Compound, System, Theory, Remark, Angle between the HfBr3O velocity and the surface normal at the moment of escape [deg], Translational kinetic energy of HfBr3O parallel to the surface at the moment of escape [eV], Rotation-vibration kinetic energy of the HfBr3O fragment as it breaks free of the surface [eV], Substrate kinetic energy as HfBr3O escapes from the surface [eV], Largest substrate-atom displacement u_max at the instant the emitted HfBr3O gets clear [Å]
"HfO2(-111) (monoclinic), bare then modified, O ⟶ 2 Br at 5.3 nm⁻²", "recoil ejection of HfBr2 from the surface, centre-of-mass kick of 12.2 eV on HfBr2 along the outward normal, anchored by 3 Hf-Br and 1 Hf-O bonds, Hf lying 2.07 Å under the highest atom, 1.31 nm² cell, 0 K, one trajectory", r2SCAN molecular dynamics, "may be off, as the trajectory didn't conserve energy well", 7, 0.04, 2.74, 1.10, 1.87